MnTbSi (Pnma, orthorhombic) | DFT (r2SCAN) | maximum atomic-sphere spin moment excluding 4f moments: 3.65 μB | energy change from the most favourable altermagnetic order to the most favourable competing order: -88 meV per magnetic atom
SnCuLaS₃ (P2₁/m, monoclinic) | DFT (r2SCAN) | hole effective mass at 2° from [10−1]: 0.46 m_e | hole effective mass along b: 1.5 m_e | hole effective mass at 24° from [101]: 2.9 m_e
Nb2PdSe6 (C2/m) | r2SCAN+rVV10 | volume: 22.2 Å^3/atom
Ga₆HfY (P4/mmm, tetragonal) | DFT (r2SCAN) | G-modulus: 38.5 GPa | Young's modulus: 101 GPa | Poisson ratio (ν): 0.31 | crystal density: 7.95 g cm⁻³ | K: 87.9 GPa | universal anisotropy index A^U: 0.05
Ni₂HfLaSi₂ (P-3m1, trigonal) | DFT (r2SCAN) | absorptive part of the interband relative permittivity at 0.5 eV: 39 | absorptive part of the interband relative permittivity at 0.75 eV: 21 | absorptive part of the interband relative permittivity at 1 eV: 19 | absorptive part of the interband relative permittivity at 1.25 eV: 19 | absorptive part of the interband relative permittivity at 1.5 eV: 13 | absorptive part of the interband relative permittivity at 2 eV: 15
Sn₂In₃RuY₃ (P-62m, hexagonal) | DFT (r2SCAN) (remark: metallic, and in good metals electrons carry most of the heat) | ratio of bulk modulus to shear modulus: 1.66 | longitudinal sound velocity: 4.34 km s⁻¹ | vt: 2.51 km s⁻¹ | mean sound velocity vm: 2.78 km s⁻¹ | θD: 286 K | minimum lattice thermal conductivity κ_min: 0.62 W/(m K)
FeEr₂Si₂ (C2/m, monoclinic) | DFT (r2SCAN) | G-modulus: 72.5 GPa | Young's modulus: 175 GPa | Poisson ratio (ν): 0.21 | crystal density: 7.93 g cm⁻³ | K: 99.3 GPa | universal anisotropy index A^U: 0.12
SnNiSrGe₂ (I4mm, tetragonal) | DFT (r2SCAN) | G-modulus: 35.0 GPa | Young's modulus: 90.9 GPa | Poisson ratio (ν): 0.30 | crystal density: 6.52 g cm⁻³ | K: 75.8 GPa | universal anisotropy index A^U: 0.11